{"compound": "non-crystalline InGaZnO4", "system": "O atom (bonded to 2 Ga and 1 Zn; 3.28 Å from the defect) at an O vacancy holding one H (charge +1; as H on metal; the missing O was bonded to 1 In, 1 Ga and 1 Zn; nearest metals Zn at 2.0 Å, Ga at 2.0 Å, In at 2.5 Å, Ga at 2.7 Å and Ga at 3.1 Å)", "method": "HSE06 on r²SCAN geometries", "remark": "such values missed their lab check; a learned potential made the glass", "¹⁷O quadrupolar coupling constant C_Q [MHz]": 6.30}